Computed values

Q: What does hybrid DFT (HSE06) give for ZnPd₂Ni₄W in P4̄m2?
A: The computed energy gap is 0.00 eV.

Task: estimate the DFT (r2SCAN) result for GaAlTa₁₆ in C2/m.
Answer: V/N 17.8 Å^3/atom